DFT-r2SCAN predicts that alpha-gallia in No. 167 (+4.5% shear, axes [11-20] and [1-100]) has an average nearest-neighbor distance of 1.918 angstrom, a shortest bond length from Ga to its first coordination sphere of 1.909 angstrom and a first-shell Ga bond distance (max.) of 2.113 angstrom. DFT-PBEsol gives triiron tetraselenide (Fe3Se4) in No. 12 (ε = -3% along [100], all other strain components zero) an average nearest-neighbor distance of 2.327 angstrom, a shortest bond length from Fe to its first coordination sphere of 2.302 angstrom and a first-shell Fe bond distance (max.) of 2.998 angstrom. DFT-HSE06 gives ZrTiPd2Si2 in R3m (+2.4% biaxial strain in the (11-20) plane, other dimensions held) an average nearest-neighbor distance of 2.563 angstrom, a shortest bond length from Si to its first coordination sphere of 2.531 angstrom and a first-shell Si bond distance (max.) of 3.049 angstrom. DFT-r2SCAN gives lead copper indium sulfide (PbCu3InS4) in No. 40 (constrained to the BaCu3InS4 lattice) an average nearest-neighbor distance of 2.413 angstrom and an average nearest-neighbor distance at the 16-coordinate Pb site of 3.456 angstrom. DFT-r2SCAN predicts that CoNiCu4Al4 in Cm (+1% uniaxial strain along [001], other dimensions held) has an average nearest-neighbor distance of 2.409 angstrom, a shortest bond length from Co to its first coordination sphere of 2.423 angstrom and a first-shell Co bond distance (max.) of 2.741 angstrom. DFT-r2SCAN predicts that Zr2OF5 in Imm2 (on the lattice of Ti2OF5) has an average nearest-neighbor distance of 2.023 angstrom and an average nearest-neighbor distance at the 6-coordinate Zr site of 2.050 angstrom. DFT-r2SCAN predicts that indium(III) arsenide (InAs) in No. 205 has an average nearest-neighbor distance of 2.617 angstrom, a lattice constant a of 7.475 angstrom and an average nearest-neighbor distance at the 4-coordinate In site of 2.675 angstrom. DFT-r2SCAN gives Mo15Ru intermetallic in No. 221 (constrained to the Ta15Ru lattice) an average nearest-neighbor distance of 2.837 angstrom and an average distance from the Mo site to its first coordination shell of 2.972 angstrom.